Computed values

crystal; case; functional; remark; result
reaction Ir(EtCp)(cod)* + O* → Ir(cyclo[CCH2CH2CHCHCH2CH2CH])(EtCp)* + OH* on Ir(100); cod: 1,5-cyclooctadiene; r²SCAN+rVV10//rev-vdW-DF2; "this method puts whole depositions too far uphill; an adsorbate's ring lies on the surface, and has nearly left its metal"; reaction energy with each species adsorbed separately -4.01 eV
Ge(111) with one H on each top Ge atom; etch step (*Ge)Ge(OH)3 + H(g) → *Ge• + GeH(OH)3(g) (H• breaking the last Ge-Ge back bond), surface area of 1.25 nm² per cell; RPBE//r²SCAN+rVV10; not checked against measurements; "ΔEr from isolated reactants to desorbed products -1.40 eV; energy of reaction from the isolated reactants to the adsorbed products, without desorption -1.21 eV; energy to desorb the gaseous product -0.18 eV"
H₂* → 2 H* on (CH₃)₃CN-precovered Mo(321) (3.0 (CH₃)₃CN/nm²); in-plane cell area 1.67 nm²; rev-vdW-DF2; "not checked against measurements; the layer rearranges into a higher form than its reference, and a lower one may exist; an adsorbed state may be short-lived; it may split as it lands; the layer has a lower arrangement that the search missed; the search may have missed a lower arrangement of the layer"; reaction energy with each species adsorbed separately -1.51 eV
the reaction CH3N(C)CHCNC* → CH3N(C)CHC* + CN* on Co(0001); -; rev-vdW-DF2; not checked against measurements; reaction energy with each species adsorbed separately -0.48 eV
SiBr₂I* → SiBr₂* + I* on the Sc/Si-terminated ScSi(010) surface (lattice constants c < a < b); -; rev-vdW-DF2; not checked against measurements; reaction energy with each species adsorbed separately -1.32 eV
the reaction CHC(C)CC* → CCCC* + CH* on Al/Ru-terminated RuAl(110); -; rev-vdW-DF2; not checked against measurements; reaction energy with each species adsorbed separately -0.82 eV
splitting of Ni(CO)₃* into Ni(CO)₂* and CO* on the Ni₂Al₃(101̄1) surface with aluminum as the outermost layer; -; r²SCAN+rVV10//rev-vdW-DF2; "this method puts whole depositions too far uphill; a bond is so stretched that an adsorbate may be little more than its pieces"; reaction energy with each species adsorbed separately -0.86 eV
bond-breaking step that turns adsorbed CH₂NH₂ into adsorbed CH₂NH plus hydrogen adatom on Si/Ti-terminated Ti₅Si₃(0001); -; optB88-vdW//rev-vdW-DF2; "not checked against measurements; the program warned about an electronic state"; reaction energy with each species adsorbed separately -0.92 eV
otherwise uncovered (101̄0) surface of InN; "reaction Al(CH3)2* → AlCH3* + CH3* (decomposition of an adsorbed fragment; the group's CH3 moves to a surface In atom that is three or more bonds from its site, and its Al atom bonds to a surface N atom that is two bonds from its site) at two bonded surface atoms (In-H and N-Al(CH3)2), A = 1.61 nm² per surface cell"; RPBE//r²SCAN+rVV10; "not checked against measurements; the initial surface has a lower form"; "energy change of the reaction -0.44 eV; reaction energy to the product at the most stable site found -0.74 eV"
reaction Si2H6* → 2 SiH3* on Co/Si-terminated CoSi(100) precovered with 1.9 (EtCp) per nm²; in-plane cell area 1.56 nm²; RPBE//rev-vdW-DF2; "not checked against measurements; it may split as it lands"; reaction energy with each species adsorbed separately -0.16 eV
SiO₂(101) (α-cristobalite, 4.9 single silanols/nm²); "reaction O-AlEt2* + N2H4 → O-AlEt(NHNH2)* + C2H6 (co-reactant's ligand exchange; following O-H* + AlEt3 → O-AlEt2* + C2H6; the grafted Al is bonded to one O and one OH of the surface), in-plane supercell area of 1.63 nm²"; HSE06-D3(BJ)//r²SCAN+rVV10 with a ωB97M-V cluster correction; not checked against measurements; "ΔE from infinitely separated reactants to infinitely separated products -0.57 eV; E(adsorbed products before desorption) − E(separated reactants) -0.85 eV; energy of desorption of the volatile reaction product 0.28 eV"
bare InP(110); "etch step *PH2 + *PH → *P + PH3(g) (PH3 forming from PH2 and a neighbouring PH; once the site has reacted with 3 HF), 1.47 nm² cell"; HSE06-D3(BJ)//r²SCAN+rVV10; "not checked against measurements; other bonds change too; the initial surface may have a lower form; the reference surface relaxed to a lower form"; energy change of the step to separated products, at the best site found 1.51 eV